Computed values

Mn3Al2Ge (space group Pmmm) was studied in r2SCAN meta-GGA, where its largest atom-resolved magnetic moment equals 3.32 Bohr magnetons, its saturation magnetic polarisation Js equals 0.00 T, its abs((N_↑ − N_↓)/(N_↑ + N_↓)) at EF equals 0.00 % and its E(lowest non-FM order) − E(FM) equals -116 meV per magnetic atom.